| crystal | space group | system | functional | remark | result |
|---|---|---|---|---|---|
| elemental tantalum | - | (001) thin film, about 10 Å thick | optB86b-vdW | - | work function 4.03 eV |
| hexagonal Pt2B | P63/mmc, no. 194 | Ir at the Pt position, 25% Ir | PBE | - | near-Fermi-level density of states (DOS, window half-width ≈ 0.4 eV) 0.502 states/eV per atom |
| Sn2S2SeTe | P1 | neutral Se vacancy (site 1 of 2), 24-atom cell | rVV10 | - | mean radial displacement of the defect's first coordination shell (positive outward) 0.020 Å; maximum host-atom displacement 0.556 Å |
| cubic SrCa3 | Pm-3m, no. 221 | - | PBE | doubtful: differences from other cells or methods may come from unequal k-meshes, smearings or other settings | bulk modulus K 16 GPa |
| hexagonal WMoO2S2 | P-6m2, no. 187 | - | optB86b-vdW | - | near-Fermi-level density of states (DOS, window half-width ≈ 0.4 eV) 0.155 states/eV per atom |
| anatase titanium(IV) oxide | I41/amd, no. 141 | Nb at the Ti position, 1 in 10 | MACE-MPA-0 (machine-learned potential) | - | ΔE_sub 1.51 eV |
| tetragonal TiRuNiAl | P4mm, no. 99 | Sc at the Ti position, 12.5% Sc | RPBE | - | near-Fermi-level density of states (DOS, window half-width ≈ 0.4 eV) 0.413 states/eV per atom |
| SnGeO4 | P21/c | (010) surface, 5.0 Å film | PBE0@PBE | - | computed band gap 3.43 eV |
| orthorhombic Mg3ZnSe2S2 | Cmmm, no. 65 | - | PBEsol | doubtful: the cell and its end members may not have kept one structure | energy relative to the composition-weighted average of Mg3ZnS4 and Mg3ZnSe4 in their Cmmm forms 27.25 meV/atom |
| orthorhombic Pd2Zn (010) | Pnma, no. 62 | 4.2 Å film | PBE | - | surface formation energy 1.31 J m-2 |
| tetragonal TiWAl6 | P4/mmm, no. 123 | neutral W-on-Ti antisite, 32-atom cell, from the pure elements | revTPSS | doubtful: it includes the strain energy of another functional's geometry | ΔEf 1.20 eV |
| trigonal Ga2PAs (11-20) | P3m1, no. 156 | 3.9 Å film | PBE | - | ionization potential 5.65 eV |